Computed values

We ran GGA-PBEsol on Ta_Co in C15 TiCo₂ [Fd-3m, no. 227] (1 out of 16) and found that its substitution energy is 0.7 eV.

We ran r2SCAN+D3(BJ)-ATM on Bi_Ge in Li₂ZnGeS₄ [Pc, no. 7] (1 out of 4) and found that its substitution energy is 1.9 eV.

When Ce_Ti (12-fold site) in Ti₅Se₄ [I4/m, no. 87] (1 out of 15) is calculated with GGA-PBEsol, the substitution energy is 1.5 eV.

We ran PET-MAD-S 1.6 (machine-learned potential) on Ge_Nb in 2H-niobium disulfide [P6₃/mmc, no. 194] (1 out of 8) (remark: doubtful: it includes the strain energy of another functional's geometry) and found that its substitution energy is 4.3 eV.

We ran DFT-LDA on In_Nb in ilmenite-type lithium niobate [R-3, no. 148] (1 out of 8) (remark: doubtful: it includes the strain energy of another functional's geometry) and found that its substitution energy is 9.9 eV.

We ran GGA-PBEsol on S_O (site 3 of 3) in ZrSi₂O₆ [C2/c, no. 15] (1 out of 24) and found that its substitution energy is 4.1 eV.

We ran r²SCAN on Te substituting for Br (site 2 of 3) in La4AuBr5 [C2/m] (1 in 15) and found that its substitution energy is 0.6 eV.

When Se_O in Cu₆ZnO₈ [I4/mmm, no. 139] (1 out of 16) is calculated with r²SCAN, the substitution energy is 2.8 eV.